{"compound": "the reaction CH2C(O)CHCO* + O* → CHC(O)CHCO* + OH* on Rh(100)", "method": "rev-vdW-DF2", "remark": "not checked against measurements", "reaction energy E_rxn, non-interacting separate adsorbates [eV]": 0.35}
{"compound": "the reaction N2H4* + F* → NH2NH* + HF* on Ir(211) precovered with 12.8 F per nm²", "system": "1.09 nm² cell", "method": "r2SCAN+rVV10//rev-vdW-DF2", "remark": "not checked against measurements; the layer rearranges into a higher form than its reference, and a lower one may exist; an adsorbed state may be short-lived", "reaction energy E_rxn, non-interacting separate adsorbates [eV]": 0.14}